Computed values

Compound; Symmetry; Functional; Remark; Result
GaPO4; I-4; r2SCAN meta-GGA; doubtful; orientationally averaged effective hole mass (harmonic average) 4.481 m0
Bi3SbSe3Te3; Pm; r²SCAN+rVV10; -; average volume per atom 31 Å³/atom